Calculations on HfZr2Ni4Bi2Sb2 [I-42m] with r2SCAN meta-GGA yield a cv at 298 K of 0.207 J g⁻¹ K⁻¹. With r2SCAN meta-GGA, we obtain for BaAs2O6 [C2/c] a cv at 298 K of 0.423 J g⁻¹ K⁻¹. With r2SCAN+U+rVV10, we obtain for CoMn2O6 [C2/m] a cv at 298 K of 0.574 J g⁻¹ K⁻¹. Calculations on Hf2ON2 [I4/mmm] with r2SCAN meta-GGA yield a cv at 298 K of 0.233 J g⁻¹ K⁻¹.